Computed values

When AlF3 adsorbed on Al/Co-terminated CoAl(110) is calculated with rev-vdW-DF2, the minimum adsorbate–surface Al–Co distance is 2.35 Å, the shortest bond from adsorbate Al to surface Al is 2.81 Å, the minimum adsorbate–surface F–Al distance is 1.93 Å and the maximum Al-F bond length within the adsorbate is 1.81 Å. When Al(acac) adsorbed on Co(0001) (acac: acetylacetonate) is calculated with rev-vdW-DF2, the minimum adsorbate–surface Al–Co distance is 2.34 Å, the longest carbon-carbon bond length in the adsorbate is 1.49 Å, the Al–O bond distance in the adsorbate is 1.83 Å and the C–O bond distance in the adsorbate is 1.30 Å.